Computed values

compound	space group	system	method	result
ordered WSe1.5Te0.5	P3m1, No. 156	under biaxial strain of +3% in the (0001) plane, other dimensions fixed	optB88-vdW	E_strain 24.34 meV/atom; average in-plane normal stress (+ tensile, − compressive) 5.367 GPa
wurtzite cadmium monosulfide	-	-1.5% uniaxial strain parallel to [1-100]	Stillinger-Weber (force field)	E_strain 1.855 meV/atom; uniaxial tensile stress (negative in compression) -1.596 GPa
BN	F-43m	+3.6% uniaxial strain along [111], other dimensions held	DFT-r2SCAN	E_strain 21.70 meV/atom; uniaxial tensile stress (negative in compression) 31.84 GPa
elemental iodine	P2/c, No. 13	+1% (001) biaxial strain	DFT (LDA)	E_strain 0.273 meV/atom; average in-plane normal stress (+ tensile, − compressive) 0.122 GPa